Computed values

r2SCAN meta-GGA run on EuCuP (P63/mmc) finished: elastic constant (C11) = 181 GPa, elastic constant (C12) = 41.6 GPa, elastic constant (C13) = 43.5 GPa, elastic constant (C33) = 115 GPa, elastic constant (C44) = 51.3 GPa
r2SCAN+U run on Ti7W6O30 (P1) finished: elastic constant (C24) = -8.1 GPa, elastic constant (C25) = 3.9 GPa, elastic constant (C26) = 0.0 GPa, elastic constant (C34) = -0.8 GPa, elastic constant (C35) = -1.2 GPa, elastic constant (C36) = -1.4 GPa
r2SCAN meta-GGA run on BaCaPt2 (P-6m2) finished: elastic constant (C11) = 80.0 GPa, elastic constant (C12) = 39.6 GPa, elastic constant (C13) = 47.9 GPa, elastic constant (C33) = 126 GPa, elastic constant (C44) = 19.9 GPa
r2SCAN meta-GGA run on AlTaO4 (Pnc2) finished: elastic constant (C44) = 86.5 GPa, elastic constant (C55) = 78.7 GPa, elastic constant (C66) = 123 GPa